DFT results

RuNiZnGa [F-43m]; PBEsol; density of states within about 0.2 eV of the Fermi level: 0.390 states/eV per atom; mean Fermi velocity: 5.312 10⁵ m/s; shear modulus (Hill average): 80.77 GPa; Young's modulus (Hill average): 213.4 GPa; elastic constant C11: 267.6 GPa; elastic constant C12: 164.6 GPa